DFT results

r2SCAN gives Mo₄SnGeC₂ (No. 187) an unscreened free-carrier plasma energy ħω_p of 4.52 eV, an unscreened plasma energy (minimum over polarisation directions) of 3.31 eV, a lowest plasmon energy of 21.89 eV, a plasmonic FOM (−Re ε/Im ε) at 633 nm of 0.33, a solar absorptance at zero transmittance of 39 % and a luminous transmittance of a 10 nm thick film of 26 %.

r2SCAN gives the Y-Ag-Ga compound Y₅AgGa₄ (No. 123) an unscreened free-carrier plasma energy ħω_p of 3.01 eV, an unscreened plasma energy (minimum over polarisation directions) of 1.89 eV, a lowest plasmon energy of 13.24 eV, a plasmonic FOM (−Re ε/Im ε) at 633 nm of 0.11, a solar absorptance at zero transmittance of 40 % and a luminous transmittance of a 10 nm thick film of 18 %.